DFT results

PBEsol ΔSCF on r²SCAN+rVV10 geometries predicts that a surface O atom (bonded to H and Si, and to Mg of the adsorbate; donating an H bond to O; 0.1 Å below the adsorbate-free surface's top heavy atom) beside intact adsorbed bis(N,N'-diisopropylacetamidinato)magnesium on hydroxylated α-cristobalite SiO2(101) (single silanols, 4.9 OH/nm²) (areal coverage of 0.61 per square nanometer) (remark: its lab check passed, but had no case like this; at best metastable, as a reacted form is lower) has an O 1s BE (vs. E_vac of the adsorbate-free surface, one-point calibration to experiment) of 538.54 eV and a ΔBE(O 1s) vs. the substrate peak of 0.60 eV. HSE06 ΔSCF on r²SCAN+rVV10 geometries gives an O atom (bonded to N, and to Hf of the surface) of intact adsorbed N2O on a-HfO2 (6.7 F/nm²) (areal coverage of 0.84 per square nanometer) (remark: its lab check passed, but had no case like this; one small patch, and a learned potential made the glass; the surface is metastable, as it has a lower form) an O 1s BE (vs. E_vac of the adsorbate-free surface, one-point calibration to experiment) of 541.68 eV and a ΔBE(O 1s) vs. the substrate peak of 6.06 eV.